Calculated properties

[r2SCAN meta-GGA] 4H-silicon carbide [P6_3mc], Al atom occupying a Si lattice site paired with a native C interstitial (Al_{Si}–C_{i}), 4H polytype, charge -1, Cs symmetry, local vibrational mode: the 2nd highest of 2, in a phonon gap (remark: its lab check passed, but had no case like this): ¹²C→¹³C isotope shift of the harmonic frequency for the defect's C atom = -4.4 cm^-1
[r2SCAN meta-GGA] silicon, S on a lattice site paired with O at an interstitial site (S_{Si}–O_{i}), charge +2, Cs symmetry, local vibrational mode: the highest of 2, an asymmetric Si-O-Si stretch: harmonic wavenumber shift Δν on substituting ¹⁸O for ¹⁶O at the defect's oxygen site = -49.8 cm^-1, harmonic frequency shift on substituting ³⁰Si for ²⁸Si at a neighboring site 1.60 Å from the defect O atom = -5.3 cm^-1
[r2SCAN meta-GGA] alpha-alumina [R-3c], C atom occupying an Al lattice site (C_{Al}), charge +3, C1 but nearly C3 symmetry, local vibrational mode: the highest of 3 (remark: its lab check passed, but had no case like this): ¹²C→¹³C isotope shift of the harmonic frequency for the defect's C atom = -40.9 cm^-1
[r2SCAN meta-GGA] β-silicon nitride [P6_3/m], Mg atom occupying a Si lattice site paired with H at an interstitial site (Mg_{Si}–H_{i}), charge 0, Cs symmetry, local vibrational mode: the 2nd highest of 3 found about its light atoms, a bend or wag of H across its bond to N (remark: may lie within the host's longitudinal optical band): harmonic wavenumber shift Δν for ¹⁵N-for-¹⁴N substitution at one nitrogen atom 1.03 Å from the defect's hydrogen = -6.5 cm^-1
[r2SCAN meta-GGA] baddeleyite-type hafnium oxide, N atom occupying an O lattice site paired with an Y atom occupying a Hf lattice site (N_{O}–Y_{Hf}), charge +4, at a 3-fold site of O, C1 symmetry, local vibrational mode: the 3rd highest of 3 (remark: its lab check passed, but had no case like this): ν_harm(¹⁵N) − ν_harm(¹⁴N) for isotopic substitution of the defect N = -4.1 cm^-1
[r2SCAN meta-GGA] baddeleyite (zirconia), N atom occupying an O lattice site paired with H at an interstitial site (N_{O}–H_{i}), charge +2, at a 3-fold site of O, C1 symmetry, local vibrational mode: the highest of 3, mainly a stretch of N-H: H→D isotope shift of the defect's harmonic vibrational frequency = -913.4 cm^-1, harmonic H/D frequency ratio with the defect's H replaced by D = 1.369, ν_harm(¹⁵N) − ν_harm(¹⁴N) for isotopic substitution of the defect N = -7.4 cm^-1
[r2SCAN meta-GGA] low quartz (silica), C atom occupying a Si lattice site paired with a C atom occupying a Si lattice site (C_{Si}–C_{Si}), charge +1, C1 symmetry, local vibrational mode: the 4th highest of 5 (remark: its lab check passed, but had no case like this; may lie within the host's longitudinal optical band): Δω_harm (¹²C→¹³C at both defect C atoms) = -21.1 cm^-1, change in harmonic vibrational frequency on ¹⁸O labelling of one ¹⁶O lying 1.33 Å from the C of the defect = -11.4 cm^-1
[r2SCAN meta-GGA] gallium nitride, native N interstitial (N_{i}), charge +1, Cs symmetry, local vibrational mode: the highest of 2, mainly a stretch of N-N: ν_harm(¹⁵N) − ν_harm(¹⁴N) for isotopic substitution of the defect N = -24.7 cm^-1, harmonic mode shift Δν on ¹⁵N labelling of one ¹⁴N site 1.26 Å away from the defect N = -25.7 cm^-1